Q: What does rev-vdW-DF2 give for adsorbed C2 on N/Ti-terminated TiN(100)?
A: The minimum adsorbate–surface C–Ti distance is 2.03 angstrom and the C-C bond length of the adsorbed species is 1.27 angstrom.